{"compound": "InGaPAs", "space_group": "Pmm2", "system": "biaxially strained by -1.6% in the (001) plane", "method": "M08-SO", "computed band gap [eV]": 2.79}
{"compound": "Nb2MoCu", "space_group": "P4/mmm", "method": "hybrid DFT (HSE06)", "computed band gap [eV]": 0.00}
{"compound": "W2CrSe4Te2", "space_group": "P3m1", "system": "at 4 GPa", "method": "evGW0@r2SCAN", "computed band gap [eV]": 0.65}
{"compound": "Tl2GaAl2N5", "space_group": "I-4m2", "method": "DFT-LDA", "computed band gap [eV]": 0.00}